DFT results

Calculations on a Ga atom (with a share of the trapped electrons; neighbours O at 1.88, 1.90 and 1.91 Å; nearest metal Ga at 2.49 Å; 3.48 Å from the defect) at interstitial H (charge -1; as a hydroxyl; nearest metals Ga at 2.6 Å, Ga at 2.6 Å, Ga at 2.8 Å, Ga at 2.8 Å and Ga at 2.9 Å) in Ga$_2$O$_3$ in the amorphous state with r²SCAN (remark: not checked against measurements; a learned potential made the glass; metals trap two of the electrons, and in HSE06 such forms are almost never as stable as charge +1; without the cell's charged background, about 0.2 eV higher per unit of positive charge; with the core hole its sign may differ) yield a ΔE$_B$(Ga 1s, initial state) with respect to the pristine-film Ga average of -0.45 eV and a Ga 1s BE shift (initial state only, same atom, defective minus pristine) of -0.49 eV.
Calculations on a shorted capacitor of polar (Pca21) Hf0.5Zr0.5O2 (001) between W(110) electrodes (8 cation planes thick, ordered alloy, bcc W strained to fit the film, abrupt single-domain model, polarization counted from cubic fluorite, with Ta in place of all the outermost cations and 1/2 O added for each outermost cation at its top interface, polarized toward the top interface, at the interface that the polarization points away from) with r2SCAN+rVV10 (remark: not checked against measurements) yield an areal density of contacts between hafnium in the film and tungsten in the electrode of 15.1 per nm², a shortest contact distance between film Hf and electrode W atoms of 2.94 angstrom and a mean contact distance d(Hf_film–W_electrode) of 3.51 angstrom.
With GGA-PBEsol, we obtain for the band of the O-H stretch of hydrogen-bonded OH bonded to two Al (the 2nd highest in wavenumber of 3 such; 3 modes per cell) at the reacting site after the step O-H* + MoF6 → O-MoF5* + HF on OH-terminated α-Al$_2$O$_3$(0001) with 15.3 bridging OH nm⁻² (1.4 nm² cell) (remark: not checked against measurements; the product may have lower forms; rough, from few k-points) an integrated IR absorption intensity per cell, summed over both in-plane polarisations of 170 km/mol.
With PBE0-D3(BJ)//ωB97X-D3(BJ), we obtain for the gas-phase dissociative electron attachment e⁻ + Cu(acac)(OH2) → Cu(acac)⁻ + H2O (acac: acetylacetonato) (remark: not checked against measurements) a thermodynamic threshold (T = 0 K) of 0.26 eV.
Calculations on the gas-phase dissociative electron attachment e⁻ + Cr(CO)4 → Cr(CO)3⁻ + CO with r2SCAN-D4//ωB97X-D3(BJ) (remark: not checked against measurements; the double hybrid and the other functionals disagree; a ground state's spin is unsure) yield a thermodynamic threshold (T = 0 K) of 0.36 eV.
With PBEsol on r2SCAN geometries, we obtain for an extra Ga atom in amorphous SiBCN with 8% H (charge 0, mean over cells' lowest sites) (remark: not checked against measurements; the glass is a bond-switching model; the guest binds to a flaw of the glass in some cells; the glass settled further in some cells) a solution energy with bulk gallium as the reference state of 0.36 eV and a formation energy with μ_Ga set to the energy of an isolated Ga atom of -2.71 eV.
With harmonic transition-state theory on rev-vdW-DF2, we obtain for scission of chemisorbed SiH$_3$SiH$_2$ into adsorbed SiH$_3$ and adsorbed SiH$_2$ on CsCl-type RuSi(110) with Ru/Si termination (remark: this method missed its lab check on barriers) a common logarithm of the rate constant of the back reaction in s⁻¹ per site, at 300 °C and unit coverages of 7.6.
Calculations on Au replacing Ga in InGaZnO$_4$ in P2/m (with its cations ordered, in its lowest form at each charge) with DD-r2SCAN (remark: the supercell may bias an open shell's anisotropy; not checked against measurements) yield a min eig(P$_{ij}$), elastic dipole tensor, q = -1, E$_F$ − E$_{VBM}$ = 0 (positive for expansion) of 7.8 eV, an intermediate principal value of the elastic dipole tensor (positive = expansive) for charge state -1, Fermi level at the VBM of 12.6 eV and a highest elastic dipole principal value for the defect with charge -1, Fermi level at the top of the valence band (expansion positive) of 19.1 eV.
Calculations on an O atom (bonded to 2 Ga and 1 Zn; 2.99 Å from the defect) at interstitial H (charge -1; as a hydroxyl; nearest metals Ga at 2.5 Å, Ga at 2.5 Å, Zn at 2.5 Å, Zn at 2.6 Å and Zn at 2.8 Å) in amorphous Ga-Zn mixed oxide with a molar Ga-to-Zn ratio of 1:1 with r²SCAN (remark: such values missed their lab check; a learned potential made the glass; metals trap two of the electrons, and in HSE06 such forms are almost never as stable as charge +1) yield a C_Q(¹⁷O) of 6.42 MHz and an electric field gradient asymmetry parameter of 0.48.
With binary-encounter-Bethe (BEB) theory on Hartree-Fock orbitals with an ωB97M-V threshold, we obtain for gaseous Ru(CO)2(PH3) (name: dicarbonyl(phosphine)ruthenium) (remark: not checked against measurements; Hartree-Fock's electronic state may differ from DFT's) a total electron ionization (EI) cross-section maximum of 16.2 Å² and an electron energy at the peak of the ionisation cross section of 78 eV.
With r²SCAN, we obtain for layered hexagonal (held flat) GaN with Yb on 4.17% of the cation sites (stress-free, one quasi-random Ga46Yb2N48 cell) (remark: not checked against measurements) a ΔE vs. wurtzite (B4) of 460.5 meV per formula unit.
With r2SCAN+rVV10, we obtain for the reaction HfI4 → HfI3* + I* at a full inhibitor layer of bis(dimethylamino)dimethylsilane (bound by SiMe2(NMe2)2 → SiC4H12N* + C2H6N*; 1.3 per nm²) on clean (110) surface of tungsten (1.48 nm² cell) (remark: the inhibitors move aside, over an unknown barrier) an interatomic distance between the reacting hafnium and iodine atoms at the transition state of 4.01 angstrom, an interatomic distance between the reacting hafnium and tungsten atoms at the transition state of 2.79 angstrom and an interatomic distance between the reacting iodine and tungsten atoms at the transition state of 2.92 angstrom.
Calculations on a T-phase (P42/nmc) ZrO$_2$ (101) film with 5 layers of metal ions and vacuum on both sides (indexed on a 3.6 × 3.6 × 5.2 Å cell, with 2 H2O taken up on each face per 45 Å² cell) with r2SCAN+rVV10 (remark: not checked against measurements) yield a mean bond distance from surface OH to its 3 neighbouring cations of 2.35 angstrom and a mean net Bader charge of OH bridging 3 cations at the surface of -0.70 e.
With rev-vdW-DF2//r2SCAN+rVV10, we obtain for the reaction O-H* + SiMe3(NEt2) → O-SiMe3* + HNEt2 (first ligand exchange) on amorphous SiO2 with 4.1 OH per nm² (1.45 nm² cell) (remark: not checked against measurements; one patch of a glass that a learned potential made; the reference surface relaxed to a lower form) a pre-reaction adsorption energy, negative when bound of -0.97 eV, a net reaction energy including product desorption, from separated reactants to separated products of -0.95 eV, a reaction energy at the most stable site found, from separated reactants to separated products of -1.00 eV, an energy of the adsorbed products relative to the separated reactants, before desorption of -1.46 eV and a product desorption energy of 0.51 eV.
Calculations on the aqueous cleavage of the Zr-O bond of Zr(OH)3-OZr(OH)3 (a cluster model of ZrO2) by H2O2 (keeping its O-O bond) (3 further explicit waters, etchant at 1 mol/L, an alternative to the lowest path found, a path on which the metal first binds the new group) with ωB97M-V/C-PCM//B3LYP-D4 (remark: this method missed its lab check; the metal has fewer neighbors than in many solids, so may react far more easily than its film; the metal may hold too few waters; ωB97M-V's barriers on metals are below measured ones; forms with a further bridge, which can be much lower, were left out) yield a Gibbs energy of activation at 25 °C taken as the largest increase from the reactants or any preceding minimum of 80.7 kJ/mol.
Calculations on substitutional Ru on the Mo site at the 1/2⟨111⟩ 71° mixed dislocation in Mo in Im-3m (Burgers vector 1/2⟨111⟩, line along ⟨111⟩, glide plane (110), one defect per 8.1 Å of line) with GGA-PBEsol yield a shortest bond length of Ru at the dislocation core of 2.44 angstrom, a Löwdin Q(Ru), core site of 0.12 e, a distance from the dislocation core center to the most stable site of 1.3 angstrom and a ΔV/V (Voronoi) of its most favorable site in the clean core of -3.4 %.